Calculated properties

| crystal | case | theory | remark | log10 of the forward rate constant from the adsorbed state (s⁻¹) at 250 °C |
|---|---|---|---|---|
| a-SiO2 with an OH site density of 4.1 sites/nm² | reaction [CH3O3S]* + Ru(EtCp)2 → EtCp* + [CH3O3S]Ru(EtCp) (Ru(EtCp)2 = bis(ethylcyclopentadienyl)ruthenium) at a full inhibitor layer of methanesulfonic acid (bound by MeSO3H + OH* → CH3SO3* + H2O; 3.4 per nm²), supercell area 1.45 nm², p_gas = 10 Pa | transition-state theory on ωB97M-V//r²SCAN+rVV10 | not checked against measurements; from a constrained structure, not a true saddle; one patch of a glass that a learned potential made; the constraint may raise the top; the slab has a lower form; with estimated vibrations | -25.4 |
| β-Si3N4(0001) surface terminated with 6.0 OH nm⁻² and 6.0 NH nm⁻² | reaction O-H* + MoCp2H2 → O-MoH2(C5H5)* + CpH (MoCp2H2 = bis(cyclopentadienyl)dihydridomolybdenum), supercell area 1.50 nm², p_gas = 10 Pa | transition-state theory on optB88-vdW//r²SCAN+rVV10 | r2SCAN+rVV10 missed its lab check on sticking probabilities; the slab has a lower form | -1.6 |
| clean tungsten (110) surface | reaction [C4H11O3Si]* + Mo(CO)6 → [C4H11O3Si]Mo(CO)5* + CO at a full inhibitor layer of butyltrihydroxysilane (bound by Si(nBu)(OH)3 → SiC4H11O3* + ½ H2; 5.4 per nm²), less one molecule per cell,, supercell area 1.48 nm², p_gas = 10 Pa | transition-state theory on rev-vdW-DF2//r²SCAN+rVV10 | not checked against measurements; from a constrained structure, not a true saddle; the reference layer relaxed to a lower form; the top may be a constrained point on the way into the layer; with estimated vibrations | -17.6 |
| a-Al2O3 with an OH site density of 7.2 sites/nm² | reaction O-H* + AlMe3 → O-AlMe2* + CH4 (AlMe3 = trimethylaluminium) at a full inhibitor layer of aniline (bound by aniline + OH* → C6H6N* + H2O; 4.5 per nm²), less one molecule per cell,, supercell area 1.11 nm², p_gas = 10 Pa | transition-state theory on ωB97M-V//r²SCAN+rVV10 | not checked against measurements; one patch of a glass that a learned potential made; the slab has a lower form; with estimated vibrations | -2.1 |
| bare Ru(0001) | reaction [C2H3O2]* + Ru(C6H6)(chd) → [C2H3O2]Ru(C6H6)* + chd (Ru(C6H6)(chd) = (benzene)(1,3-cyclohexadiene)ruthenium) at a full inhibitor layer of acetic acid (bound by AcOH → C2H3O2* + ½ H2; 7.6 per nm²), less one molecule per cell,, 1.57 nm² cell, gas at 10 Pa | transition-state theory on optB88-vdW//r²SCAN+rVV10 | not checked against measurements; from a constrained structure, not a true saddle; with estimated vibrations | -11.6 |
| a-HfO2 with an OH site density of 6.7 sites/nm² | reaction O-H* + HfCl4 → O-HfCl3* + HCl at a full inhibitor layer of trimethoxy(propyl)silane (bound by Si(nPr)(OMe)3 + H* → SiC5H13O2* + CH4O; 2.5 per nm²), supercell area 1.19 nm², p_gas = 10 Pa | transition-state theory on rev-vdW-DF2//r²SCAN+rVV10 | not checked against measurements; from a constrained structure, not a true saddle; one patch of a glass that a learned potential made; the true top may be higher; with estimated vibrations | -2.8 |
| bare TiN(100) | reaction Hf(NEtMe)4 → C12H31HfN4* + H* (by C-H scission, with the H going to the surface's N; Hf(NEtMe)4 = tetrakis(ethylmethylamido)hafnium), 1.16 nm² cell, gas at 10 Pa | transition-state theory on optB88-vdW//r²SCAN+rVV10 | r2SCAN+rVV10 missed its lab check on sticking probabilities; crowded by its periodic images; with estimated vibrations | 1.3 |
| Cu2O(100) with bridging OH at an areal density of 5.6/nm², standing in for copper's native oxide | reaction Hf(NMe2)4 → Hf(NMe2)3* + NMe2* (Hf(NMe2)4 = tetrakis(dimethylamido)hafnium) at a full inhibitor layer of acetic acid (bound by AcOH + OH* → C2H3O2* + H2O; 5.6 per nm²), supercell area 1.43 nm², p_gas = 10 Pa | transition-state theory on HSE06-D3(BJ)//r²SCAN+rVV10 | not checked against measurements; a surface atom is drawn up, over an unknown barrier; from a constrained structure, not a true saddle; its electronic state is in doubt; with estimated vibrations | -15.2 |